Computed values

compound  symmetry  case  functional  result
zinc orthogermanate(11-20) surface  R-3, #148  top layer O, then 2 O  r²SCAN  change in distance of the outermost O atoms from the slab midplane on relaxation -0.10 Å
Gd5In3O  I4/mcm  (102) surface, ending in Gd over In  r²SCAN  change in distance of the outermost Gd atoms from the slab midplane on relaxation -0.28 Å
B3 aluminium phosphide(1 1 0) surface  -  top layer AlP, then AlP  r²SCAN  change in distance of the outermost Al atoms from the slab midplane on relaxation -0.44 Å; change in distance of the outermost P atoms from the slab midplane on relaxation 0.16 Å
SrAgSF  P4/nmm  (101) surface, ending in S over AgF  r²SCAN  change in distance of the outermost S atoms from the slab midplane on relaxation -0.03 Å
SrZn2As2 (strontium zinc arsenide)  P-3m1, #164  (10-11) surface, top layer Zn, then As  r²SCAN  change in distance of the outermost Zn atoms from the slab midplane on relaxation -0.61 Å
Mn2CoAl2B2 (manganese cobalt aluminum boride)  Cmmm, #65  (1 1 0) surface, top layer Al, then B  r²SCAN  change in distance of the outermost Al atoms from the slab midplane on relaxation -0.11 Å
MgZnPtO4 (magnesium zinc platinum oxide)  Imma, #74  (1 0 1) surface, top layer a half-occupied layer of Mg, then Zn  r²SCAN  change in distance of the outermost Mg atoms from the slab midplane on relaxation -0.20 Å
HfAl4C4  P-3m1  (10-10) surface, ending in HfAl2C2 over Al4C4  r²SCAN  change in distance of the outermost Hf atoms from the slab midplane on relaxation -0.30 Å
body-centered cubic gold(2 1 1) surface  -  top layer a half-occupied layer of Au, then Au  r²SCAN  change in distance of the outermost Au atoms from the slab midplane on relaxation -0.42 Å
Zn2GaCr3Te8  R-3m  (0001) surface, ending in half a plane of Ga over Zn  r²SCAN+rVV10  change in distance of the outermost Ga atoms from the slab midplane on relaxation -0.07 Å
Mg6Ga2N (magnesium gallium nitride)  Fm-3m, #225  (1 1 1) surface, top layer Mg3Ga, then N  r²SCAN  change in distance of the outermost Mg atoms from the slab midplane on relaxation -0.01 Å; change in distance of the outermost Ga atoms from the slab midplane on relaxation 0.11 Å
Sr2BiV3O11 (strontium bismuth vanadium oxide)  P-1, #2  (0 0 1) surface, top layer O, then O and SrBiO  r²SCAN  change in distance of the outermost O atoms from the slab midplane on relaxation -0.13 Å
Ba3Sc2O5S(0 0 1) surface  P4/mmm, #123  top layer a half-occupied layer of S, then Ba  r²SCAN  change in distance of the outermost S atoms from the slab midplane on relaxation -0.71 Å
MoPt2-type VPt2(0 1 1) surface  Immm, #71  top layer Pt, then V  r²SCAN  change in distance of the outermost Pt atoms from the slab midplane on relaxation 0.00 Å
LiPdGaF6 (lithium palladium gallium fluoride)  P-31c, #163  (10-10) surface, top layer LiF2 (out of LiGaF4), then GaF2 (out of LiGaF4) and Pd2F4  r²SCAN  change in distance of the outermost F atoms from the slab midplane on relaxation -0.07 Å; change in distance of the outermost Li atoms from the slab midplane on relaxation -0.21 Å
NiPt  C2/m  (100) surface, ending in Ni over Pt  r²SCAN  change in distance of the outermost Ni atoms from the slab midplane on relaxation -0.05 Å
cesium yttrium diphosphate(0 0 1) surface  P21/c, #14  top layer O, then O and Cs  r²SCAN  change in distance of the outermost O atoms from the slab midplane on relaxation 0.01 Å
K2Hg7 intermetallic  P-3m1, #164  (0001) surface, top layer a half-occupied layer of Hg, then K  r²SCAN  change in distance of the outermost Hg atoms from the slab midplane on relaxation -0.20 Å
rock-salt yttrium monotelluride(1 0 0) surface  Fm-3m, #225  top layer YTe, then YTe  r²SCAN+rVV10  change in distance of the outermost Y atoms from the slab midplane on relaxation -0.19 Å; change in distance of the outermost Te atoms from the slab midplane on relaxation 0.51 Å
Y2Ni2Ga intermetallic  Immm, #71  (0 1 1) surface, top layer Y, then Ni  r²SCAN  change in distance of the outermost Y atoms from the slab midplane on relaxation 0.06 Å
SbOF3(0 0 1) surface  P-1, #2  top layer F, then F and SbF  r²SCAN+rVV10  change in distance of the outermost F atoms from the slab midplane on relaxation 0.07 Å
Y2PtSi3 (yttrium platinum silicide)  P6/mmm, #191  (10-10) surface, top layer a half-occupied layer of Y, then 2 Si  r²SCAN  change in distance of the outermost Y atoms from the slab midplane on relaxation -0.25 Å
SrV4O10 (strontium vanadium oxide)  P-1, #2  (0 1 0) surface, top layer VO2, then O  r²SCAN+U  change in distance of the outermost O atoms from the slab midplane on relaxation 0.33 Å; change in distance of the outermost V atoms from the slab midplane on relaxation -0.14 Å
AgCuPSe4(1 0 0) surface  I-4, #82  top layer Se, then Se and AgCuP  r²SCAN+rVV10  change in distance of the outermost Se atoms from the slab midplane on relaxation -0.34 Å
chalcopyrite GaAlN2(1 0 2) surface  -  top layer GaAlN2, then GaAlN2  r²SCAN  change in distance of the outermost N atoms from the slab midplane on relaxation 0.00 Å; change in distance of the outermost Al atoms from the slab midplane on relaxation -0.20 Å; change in distance of the outermost Ga atoms from the slab midplane on relaxation -0.19 Å
BiCu3S3  P212121  (011) surface, ending in S over Cu and S  r²SCAN  change in distance of the outermost S atoms from the slab midplane on relaxation 0.16 Å
CdSe  P63mc  (10-10) surface, ending in CdSe over Cd2Se2  r²SCAN+rVV10  change in distance of the outermost Cd atoms from the slab midplane on relaxation -0.72 Å; change in distance of the outermost Se atoms from the slab midplane on relaxation 0.22 Å
KZn(HPO4)(H2PO4)·H2O(1 1 0) surface  P-1, #2  top layer H (out of HO), then H (out of HO), O (out of HO), K, O (out of HO) and H2PO  r²SCAN  change in distance of the outermost H atoms from the slab midplane on relaxation 0.03 Å
Mg4CdS5  P3m1  (11-20) surface, ending in Mg4CdS5 over Mg4CdS5  r²SCAN  change in distance of the outermost Mg atoms from the slab midplane on relaxation -0.39 Å; change in distance of the outermost Cd atoms from the slab midplane on relaxation -0.30 Å
melilite-type Na2ZnV2O7(0 0 1) surface  -  top layer 2 Na, then 2 O  r²SCAN  change in distance of the outermost Na atoms from the slab midplane on relaxation -0.55 Å
In4GeSb2Te(1 0 1) surface  I-42m, #121  top layer a half-occupied layer of Te, then In  r²SCAN+rVV10  change in distance of the outermost Te atoms from the slab midplane on relaxation -0.08 Å
MoPt2-type WPt2(1 1 0) surface  -  top layer WPt2, then WPt2  r²SCAN  change in distance of the outermost W atoms from the slab midplane on relaxation -0.11 Å; change in distance of the outermost Pt atoms from the slab midplane on relaxation 0.01 Å